DFT results

With SOGGA, we obtain for monoclinic In3PAsSb (space group Pm) (-2.4% uniaxial strain along [100]) an optical reflectance for 589 nm light of 40.67 %, a refractive index at a wavelength of 589 nm of 3.897, a refractive index at a wavelength of 193 nm of 0.867 and an absorption index k at 193 nm of 2.219.
Calculations on trigonal KYCoCl6 (space group P312) with PBEsol+DMFT yield a maximum PM-phase persistent d-shell moment of 2.867 μB and an instantaneous d-shell moment (maximum over sites) of 2.891 μB.